Calculated properties

According to HSE06 hybrid DFT, monoclinic WAlO4 [C2/m] (ε_biax = +2% in the (001) plane) (remark: without LO-TO splitting) has a highest phonon wavenumber at q = 0 (without LO–TO splitting) of 888 1/cm.